Simulation summary

LAK on r2SCAN geometries run on amorphous InGaZnO4 with a low mass density of 5.24 g cm⁻³, O atom (bonded to 2 Ga and 1 Zn; 3.75 Å from the defect) at interstitial H (charge -1; as H on metal; nearest metals In at 1.7 Å, Ga at 3.1 Å, Ga at 3.5 Å, Zn at 3.7 Å and Ga at 3.7 Å) (remark: such values missed their lab check; a learned potential made the glass; usually not the lowest form at this charge; the sign means little, as η is near 1) finished: nuclear quadrupole coupling constant C_Q of ¹⁷O = 4.70 MHz